Calculated properties

compound & space group & case & functional & remark & result \\
\hline
BaCaC2O6 & P21/m & Si substituting for C (site 2 of 2), 1 in 8 & LDA & - & computed largest energy gap near the Fermi level 4.402 eV; computed energy gap between occupied and unoccupied states 4.402 eV \\
Li2CrO2F & P-3m1 & Co substituting for Li, 1 in 8 & HSE06 & not the ground state & computed largest energy gap near the Fermi level 2.425 eV; computed energy gap between occupied and unoccupied states 2.425 eV; total spin magnetic moment of the cell 14 μ_B; largest on-site spin moment 2.603 μ_B \\
Hf4S3Se5 & Pm & neutral Se vacancy (site 2 of 5), 24-atom cell & HSE06+D3(BJ) & doubtful: the moment doesn't fit the electron count, so bands are partly filled on this k-mesh & computed largest energy gap near the Fermi level 0.439 eV; computed energy gap between occupied and unoccupied states 0.000 eV; total spin magnetic moment of the cell 1.5 μ_B; largest on-site spin moment 0.207 μ_B \\
InSiTe3 & - & neutral In vacancy in a sheet, 30-atom cell & HSEsol & doubtful: the run may have ended in a false, metastable or unconverged electronic or spin state & computed largest energy gap near the Fermi level 0.852 eV; total spin magnetic moment of the cell 1 μ_B; largest on-site spin moment 0.105 μ_B \\